First-principles data

CrNi2PtN in P4/mmm by DFT (PBEsol) (remark: doubtful: the cell and its end members may not have kept one structure) -> enthalpy of mixing ΔH_mix from the Pm-3m end members Ni3PtN and Cr3PtN -17.27 meV atom⁻¹